{"compound": "cubic perovskite CaH₃Rb", "method": "r2SCAN", "hole effective mass (harmonic mean over directions) [m_0]": 1.638, "GH [GPa]": 20.66, "Young's modulus E in the Hill approximation [GPa]": 48.96, "c11 [GPa]": 56.14, "c12 [GPa]": 10.74, "c44 [GPa]": 19.41}
{"compound": "Cd₂InO₆Sb", "space_group": "R3", "system": "Li_{Cd} (3-fold site), substituted fraction x = 1/6", "method": "r2SCAN", "remark": "doubtful: the moment doesn't fit the electron count, so bands are partly filled on this k-mesh", "total spin moment per cell [Bohr magnetons]": 0.864, "largest local spin magnetic moment μ_spin [Bohr magnetons]": 0.119}
{"compound": "AgInSeTe", "space_group": "R3m", "system": "(11-20) surface, 4.4 Å film", "method": "r2SCAN", "γ_surf [J/m2]": 0.1}
{"compound": "Al₂AsBP₂", "space_group": "P3m1", "system": "(112̄0) facet, thickness t = 5.5 Å", "method": "TPSS", "E_vac − EF [eV]": 5.0}
{"compound": "1T-TaTe₂", "space_group": "P3̄m1", "system": "isolated sheet, 1 layer thick", "method": "HSE06+D3(BJ)", "E_vac − EF [eV]": 4.5}
{"compound": "Hg₆SSe₄Te", "space_group": "Cm", "method": "PBEsol", "incompressibility [GPa]": 50}
{"compound": "CdZn3Se4", "space_group": "Pmm2", "system": "neutral Zn vacancy (site 1 of 2), 32-atom cell", "method": "r2SCAN", "mean radial shift ⟨Δr⟩ of the defect's first neighbours (negative if inward) [Å]": -0.087, "max. displacement of host atoms [Å]": 0.145}
{"compound": "Ag₄NiSc₅", "space_group": "P4/mmm", "system": "(110) facet, thickness t = 6.9 Å", "method": "r2SCAN", "E_vac − EF [eV]": 3.5}
{"compound": "IrO₆Sc₂", "space_group": "P4₂/mnm", "method": "MACE-MPA-0 (machine-learned potential)", "incompressibility [GPa]": 176}
{"compound": "KSrRhH6", "space_group": "F-43m", "system": "(110) surface, 10.8 Å film", "method": "r2SCAN", "calculated smallest direct gap [eV]": 3.161}
{"compound": "HfTa2SnSe8", "space_group": "P2/m", "system": "sheet, 2 layers", "method": "HSE06+D3(BJ)", "E_vac − EF [eV]": 5.3}
{"compound": "FeRu₁₇Sc₁₂Sn₆", "space_group": "P3̄1m", "method": "HSE06", "D(E) averaged from about 0.4 eV below to about 0.4 eV above EF [states/eV per atom]": 0.404, "electron spin polarization in an energy window around EF [%]": -1.89, "largest local spin magnetic moment μ_spin [Bohr magnetons]": 3.166}
{"compound": "FeLaP₂Ru", "space_group": "I4̄m2", "system": "(100) facet, thickness t = 5.9 Å", "method": "PBEsol", "E_vac − EF [eV]": 4.1}
{"compound": "CsCu₃K₂Sb₂", "space_group": "R3̄m", "system": "neutral Vac_{Cs}, vs. pure elements, 32 atoms/cell", "method": "optB88-vdW", "remark": "doubtful: it includes the strain energy of another functional's geometry", "defect formation enthalpy ΔHf [eV]": 2.0}
{"compound": "CaCu3Si2Ge2O12", "space_group": "C2/m", "method": "B3LYP", "calculated energy gap [eV]": 4.0}
{"compound": "VNbO4", "space_group": "C2/c", "method": "r2SCAN", "heat of formation [eV atom⁻¹]": -2.7}